According to a learned potential, harmonic, on a structure that the potential relaxed and DFT didn't, TaMoRuSb (space group P4/nmm) (element: Sb) has a lowest optical phonon at Γ (negative if imaginary) by a learned potential of 84 cm⁻¹, a highest phonon at Γ without the LO shift by a learned potential of 256 cm⁻¹, a lowest phonon among the waves that double the cell (negative if imaginary) by a learned potential of 58 cm⁻¹, a most imaginary phonon (negative, or 0 if there is none) by a learned potential of 0 cm⁻¹, a top of the phonon spectrum by a learned potential of 274 cm⁻¹ and a mean phonon frequency by a learned potential of 157 cm⁻¹.

At the a learned potential, harmonic, on a structure that the potential relaxed and DFT didn't level, Ta3NiH4 (space group P4/mmm) (element: H) shows a lowest optical phonon at Γ (negative if imaginary) by a learned potential of 78 cm⁻¹, a highest phonon at Γ without the LO shift by a learned potential of 1375 cm⁻¹, a lowest phonon among the waves that double the cell (negative if imaginary) by a learned potential of -118 cm⁻¹, a most imaginary phonon (negative, or 0 if there is none) by a learned potential of -130 cm⁻¹ and a top of the phonon spectrum by a learned potential of 1409 cm⁻¹.

According to PET-MAD, harmonic (on a structure that the potential relaxed and DFT didn't), Na2BaBiH (space group P4/mmm) (element: Ba) has a lowest optical phonon at Γ (negative if imaginary) by a learned potential of 40 cm⁻¹, a highest phonon at Γ without the LO shift by a learned potential of 844 cm⁻¹, a lowest phonon among the waves that double the cell (negative if imaginary) by a learned potential of -55 cm⁻¹, a most imaginary phonon (negative, or 0 if there is none) by a learned potential of -55 cm⁻¹ and a top of the phonon spectrum by a learned potential of 991 cm⁻¹.

According to a learned potential, harmonic, on a structure that the potential relaxed and DFT didn't, GdReH4 (space group Cmcm) (element: H) has a lowest optical phonon at Γ (negative if imaginary) by a learned potential of -694 cm⁻¹, a highest phonon at Γ without the LO shift by a learned potential of 2436 cm⁻¹, a lowest phonon among the waves that double the cell (negative if imaginary) by a learned potential of -695 cm⁻¹, a most imaginary phonon (negative, or 0 if there is none) by a learned potential of -695 cm⁻¹ and a top of the phonon spectrum by a learned potential of 2438 cm⁻¹.